First-principles data

r²SCAN+D4+SOC run on Mg2HgZn2Se5 in I-4m2 finished: theoretical smallest valence-to-conduction band gap at the same k-point = 1.360 eV